DFT results

According to r²SCAN ΔSCF, an In atom (with a share of the trapped electrons; neighbours O at 2.12, 2.23, 2.25, 2.29 and 2.40 Å; nearest metal Ga at 2.90 Å; 2.04 Å from the defect) at an O vacancy (charge 0; the missing O was bonded to 2 In, 1 Ga and 1 Zn; nearest metals Ga at 1.4 Å, In at 2.0 Å, Zn at 2.5 Å, In at 2.7 Å and Zn at 3.2 Å) in a-InGaZnO4 (remark: not checked against measurements; a learned potential made the glass) has a ΔEB(In 3d) with respect to the pristine-film In average of -0.43 eV.
At the LAK ΔSCF on r²SCAN geometries level, an In atom (neighbours O at 2.04, 2.08, 2.17, 2.17 and 2.27 Å; nearest metal Zn at 3.06 Å) in a-In–Ga–Zn–O with cation ratio In:Ga:Zn = 5:1:6 (pristine structure from quench run 1) (remark: not checked against measurements; a learned potential made the glass) shows a ΔEB(In 3d) with respect to the pristine-film In average of 0.00 eV.
At the r²SCAN ΔSCF level, an In atom (neighbours O at 2.07, 2.10, 2.10, 2.14 and 2.43 Å; nearest metal Ga at 3.38 Å; 2.8 Å from the defect) at interstitial H (charge +1; as a hydroxyl; nearest metals In at 2.5 Å, In at 2.8 Å, In at 2.9 Å, In at 3.1 Å and In at 3.1 Å) in amorphous In-Ga-Zn oxide (In:Ga:Zn = 3:1:1) (remark: not checked against measurements; a learned potential made the glass; without the cell's charged background, about 0.2 eV higher per unit of positive charge) shows a ΔEB(In 3d) with respect to the pristine-film In average of 0.54 eV.
At the LAK ΔSCF on r²SCAN geometries level, an In atom (with a share of the trapped electrons; neighbours O at 2.14, 2.19, 2.22, 2.29 and 2.53 Å; nearest metal Zn at 2.85 Å; 1.84 Å from the defect) at an O vacancy (charge 0; the missing O was bonded to 3 In and 1 Zn; nearest metals In at 1.8 Å, In at 2.0 Å, Zn at 2.1 Å, In at 2.6 Å and Ga at 3.3 Å) in a-In–Ga–Zn–O with cation ratio In:Ga:Zn = 2:1:1 (remark: not checked against measurements; a learned potential made the glass) shows a ΔEB(In 3d) with respect to the pristine-film In average of -0.57 eV.
At the HSE06 ΔSCF on r²SCAN geometries level, an In atom (with a share of the trapped electrons; neighbours O at 2.14, 2.14, 2.16 and 2.16 Å; nearest metal In at 2.80 Å; 3.5 Å from the defect) at interstitial H (charge -1; as a hydroxyl; nearest metals In at 2.5 Å, In at 2.8 Å, In at 2.8 Å, In at 3.1 Å and In at 3.4 Å) in amorphous indium-zinc oxide (2:1 In:Zn) (remark: not checked against measurements; a learned potential made the glass; metals trap two of the electrons, and in HSE06 such forms are almost never as stable as charge +1; includes a lasting rearrangement of the glass; without the cell's charged background, about 0.2 eV higher per unit of positive charge) shows a ΔEB(In 3d) with respect to the pristine-film In average of -0.50 eV.
According to r²SCAN ΔSCF, an In atom (neighbours O at 2.12, 2.17, 2.18, 2.19, 2.31, 2.31 and 2.52 Å; nearest metal Zn at 2.94 Å) in a-In–Ga–Zn–O with cation ratio In:Ga:Zn = 2:1:3 (pristine structure from quench run 1) (remark: not checked against measurements; a learned potential made the glass) has a ΔEB(In 3d) with respect to the pristine-film In average of -0.23 eV.
At the r²SCAN ΔSCF level, an In atom (with a share of the trapped electrons; neighbours O at 2.10, 2.21, 2.22 and 2.64 Å; nearest metal Zn at 2.60 Å; 1.75 Å from the defect) at an O vacancy holding one H (charge -1; as H on metal; the missing O was bonded to 2 Ga and 1 Zn; nearest metals In at 1.8 Å, Zn at 2.1 Å, Ga at 2.7 Å, In at 3.0 Å and Ga at 3.1 Å) in a-In–Ga–Zn–O with cation ratio In:Ga:Zn = 1:1:2 (remark: not checked against measurements; a learned potential made the glass; it may ionize in a larger cell; metals trap two of the electrons, and in HSE06 such forms are almost never as stable as charge +1; without the cell's charged background, about 0.2 eV higher per unit of positive charge) shows a ΔEB(In 3d) with respect to the pristine-film In average of -0.61 eV.
At the r²SCAN ΔSCF level, an In atom (with a share of the trapped electrons; neighbours O at 2.08, 2.15, 2.25 and 2.36 Å; nearest metal In at 2.91 Å; 1.89 Å from the defect) at an O vacancy (charge 0; the missing O was bonded to 2 In, 1 Ga and 1 Zn; nearest metals In at 1.8 Å, In at 1.9 Å, Ga at 2.2 Å, Zn at 2.5 Å and Ga at 3.6 Å) in a-In–Ga–Zn–O with cation ratio In:Ga:Zn = 1:3:2 (remark: not checked against measurements; a learned potential made the glass) shows a ΔEB(In 3d) with respect to the pristine-film In average of -0.39 eV.
According to PBEsol ΔSCF on r²SCAN geometries, a phosphorus vacancy defect (VP) in In1 P1 (charge -1, atom: In with 4 P at 2.55 to 2.58 Å, 5.0 Å from the defect) (remark: such values missed their lab check, which had only other elements; one k-point can split like atoms by about 0.3 eV) has an In 3d core-level binding energy shift from the defect-free crystal of -0.29 eV.
According to r²SCAN ΔSCF, an In atom (neighbours O at 2.12, 2.17, 2.19 and 2.22 Å; H at 1.83 Å; nearest metal In at 3.13 Å; 1.83 Å from the defect) at an O vacancy holding one H (charge +1; as H on metal; the missing O was bonded to 3 In; nearest metals In at 2.1 Å, In at 2.3 Å, In at 3.1 Å, In at 3.7 Å and In at 3.9 Å) in a-In2O3 (remark: not checked against measurements; a learned potential made the glass; includes a lasting rearrangement of the glass; without the cell's charged background, about 0.2 eV higher per unit of positive charge) has a ΔEB(In 3d) with respect to the pristine-film In average of 0.56 eV.
At the HSE06 ΔSCF on r²SCAN geometries level, an In atom (with a share of the trapped electrons; neighbours O at 2.07, 2.16, 2.19 and 2.23 Å; nearest metal In at 2.94 Å; 2.0 Å from the defect) at an O vacancy (charge 0; the missing O was bonded to 3 In; nearest metals In at 1.6 Å, In at 2.0 Å, In at 2.2 Å, Ga at 3.0 Å and Zn at 3.2 Å) in a-In–Ga–Zn–O with cation ratio In:Ga:Zn = 4:2:3 (remark: not checked against measurements; a learned potential made the glass) shows a ΔEB(In 3d) with respect to the pristine-film In average of -0.18 eV.
According to r²SCAN ΔSCF, an In atom (with a share of the trapped electrons; neighbours O at 2.13, 2.21, 2.24, 2.26 and 2.33 Å; nearest metal In at 2.81 Å; 2.71 Å from the defect) at interstitial H (charge -1; as a hydroxyl; nearest metals Ga at 2.3 Å, In at 2.4 Å, Zn at 2.7 Å, In at 2.7 Å and Zn at 2.8 Å) in a-In–Ga–Zn–O with cation ratio In:Ga:Zn = 2:1:2 (remark: not checked against measurements; a learned potential made the glass; it may ionize in a larger cell; metals trap two of the electrons, and in HSE06 such forms are almost never as stable as charge +1; without the cell's charged background, about 0.2 eV higher per unit of positive charge) has a ΔEB(In 3d) with respect to the pristine-film In average of -0.30 eV.
According to r²SCAN ΔSCF, an In atom (neighbours O at 2.08, 2.14, 2.20, 2.30 and 2.57 Å; H at 1.77 Å; nearest metal Ga at 3.05 Å; 1.77 Å from the defect) at an O vacancy holding one H (charge -1; as H on metal; the missing O was bonded to 4 In; nearest metals In at 2.0 Å, In at 2.1 Å, In at 2.2 Å, In at 2.8 Å and Ga at 3.3 Å) in amorphous indium-gallium oxide (1:2 In:Ga) (remark: not checked against measurements; a learned potential made the glass; metals trap two of the electrons, and in HSE06 such forms are almost never as stable as charge +1; without the cell's charged background, about 0.2 eV higher per unit of positive charge) has a ΔEB(In 3d) with respect to the pristine-film In average of -0.34 eV.
According to HSE06 ΔSCF on r²SCAN geometries, an In atom (with a share of the trapped electrons; neighbours O at 2.10, 2.17, 2.20 and 2.47 Å; nearest metal In at 2.86 Å; 2.66 Å from the defect) at interstitial H (charge -1; as a hydroxyl; nearest metals Ga at 2.4 Å, Ga at 2.5 Å, In at 2.7 Å, Ga at 2.8 Å and In at 3.0 Å) in amorphous indium-gallium oxide (3:1 In:Ga) (remark: not checked against measurements; a learned potential made the glass; it may ionize in a larger cell; metals trap two of the electrons, and in HSE06 such forms are almost never as stable as charge +1; includes a lasting rearrangement of the glass; without the cell's charged background, about 0.2 eV higher per unit of positive charge) has a ΔEB(In 3d) with respect to the pristine-film In average of -0.56 eV.
At the LAK ΔSCF on r²SCAN geometries level, an In atom (neighbours O at 2.10, 2.18, 2.18, 2.19, 2.27 and 2.42 Å; nearest metal In at 3.23 Å; 3.53 Å from the defect) at an O vacancy (charge +2; the missing O was bonded to 3 In and 1 Zn; nearest metals In at 2.1 Å, Zn at 2.5 Å, In at 2.6 Å, In at 2.6 Å and In at 3.5 Å) in amorphous In-Zn oxide (In:Zn = 1:1) (remark: not checked against measurements; a learned potential made the glass; includes a lasting rearrangement of the glass; without the cell's charged background, about 0.2 eV higher per unit of positive charge) shows a ΔEB(In 3d) with respect to the pristine-film In average of -0.26 eV.
According to r²SCAN ΔSCF, an In atom (neighbours O at 2.07, 2.14, 2.16, 2.17 and 2.22 Å; nearest metal Zn at 2.86 Å; 2.66 Å from the defect) at interstitial H (charge +1; as a hydroxyl; nearest metals Zn at 2.4 Å, Zn at 2.6 Å, Zn at 2.6 Å, In at 2.7 Å and In at 2.8 Å) in amorphous In-Zn oxide (In:Zn = 1:2) (remark: not checked against measurements; a learned potential made the glass; without the cell's charged background, about 0.2 eV higher per unit of positive charge) has a ΔEB(In 3d) with respect to the pristine-film In average of 0.46 eV.